r2SCAN run on monoclinic Pd₅S₂ in C2/c, #15, (0 0 1) face, thickness t = 8.0 Å finished: workfunction = 5.22 eV
r²SCAN+SOC run on tetragonal TaV₄Mo₅ in P4/mmm, #123, (1 1 0) face, thickness t = 8.7 Å finished: workfunction = 4.64 eV
HSE06 run on RhCo, (110) surface slab, approx. thickness: 9 Å, orientation: {100} (parent cubic basis), substitution: Al for outermost Co (remark: doubtful) finished: workfunction = 5.00 eV
SG4 run on cubic Ti₃Ga in Pm-3m, #221, (1 1 1) face, thickness t = 6.9 Å finished: workfunction = 4.15 eV
BEEF-vdW run on cubic ZrRuNiIn in F-43m, #216, (1 1 0) face, thickness t = 4.5 Å finished: workfunction = 4.16 eV
r²SCAN+SOC run on monoclinic Ag₄Zn₂Ga₅ in C2/m, #12, (0 0 1) face, thickness t = 6.3 Å finished: workfunction = 4.40 eV
LDA run on tetragonal CoNi₂Al₂ in I4/mmm, #139, (0 0 1) face, thickness t = 21.5 Å finished: workfunction = 5.12 eV
vdW-DF run on HfAgZn, (100) surface slab, film thickness ~8 Å, plane indexed on the ordered lattice, Au replacing the outermost Ag atoms finished: workfunction = 3.59 eV
PBEsol run on tetragonal Pd₄Te in P-42₁c, #114, (0 0 1) face, thickness t = 8.6 Å finished: workfunction = 4.75 eV
WC run on MnRu2As in Fm-3m, (110) surface, 8.4 Å film finished: workfunction = 4.66 eV
LDA run on Ta3V in Fm-3m, (110) surface, 6.8 Å film finished: workfunction = 4.57 eV
r2SCAN run on MgSc3Ir2 in P4/mmm, (110) surface, 8.8 Å film finished: workfunction = 3.72 eV
r²SCAN+SOC run on Pd3Au in I4/mmm, (100) surface, 3.9 Å film finished: workfunction = 5.18 eV
PBEsol run on Co2Pd2Ni in I4mm, (110) surface, 7.4 Å film finished: workfunction = 4.97 eV
HSE06 run on Sc4Ir3Ag in R-3m, (11-20) surface, 4.6 Å film finished: workfunction = 3.59 eV
HSE06 run on TiIr2RhAl4 in R-3m, (11-20) surface, 8.5 Å film (remark: not the ground state) finished: workfunction = 4.66 eV
r2SCAN run on Ti4IrRh in P4/mmm, (110) surface, 8.6 Å film finished: workfunction = 4.19 eV
PBEsol run on tetragonal Ti₈Al in I4/mmm, #139, (0 0 1) face, thickness t = 3.9 Å finished: workfunction = 3.83 eV
r2SCAN run on tetragonal MgLaIrSi₂ in I-4m2, #119, (1 0 0) face, thickness t = 6.2 Å finished: workfunction = 3.70 eV
optB88-vdW run on monoclinic Ta₃W₂Mo in P2/m, #10, (1 0 0) face, thickness t = 8.4 Å finished: workfunction = 4.16 eV
r²SCAN+SOC run on rhombohedral GeSi₃C in R-3m, #166, (11-20) face, thickness t = 3.6 Å finished: workfunction = 4.31 eV
rVV10 run on monoclinic HfSeTe in Cm, #8, free-standing 2D crystal, 1-layer-thick film finished: workfunction = 4.89 eV
r2SCAN run on rhombohedral TiCoAl₂ in R3m, #160, (11-20) face, thickness t = 4.3 Å finished: workfunction = 3.91 eV
SOGGA run on FeIr2Pd in R3m, (11-20) surface, 8.1 Å film finished: workfunction = 4.72 eV